Compound & Space group & Functional & Density-of-states mass of conduction electrons [mₑ] & NC (300 K) [cm⁻³] & gap to the next-higher conduction band in the same spin channel [eV] & Hole eff. mass [mₑ] & DOS effective mass m*_DOS (holes) [mₑ] & Effective DOS Nv (T = 300 K) [cm⁻³] \\
\hline
monoclinic Tl2TcI2Br4 & C2/m, No. 12 & r2SCAN+rVV10 & 1.7 & 5.6e+19 & 0.06 & 1.5 & 2.3 & 8.6e+19 \\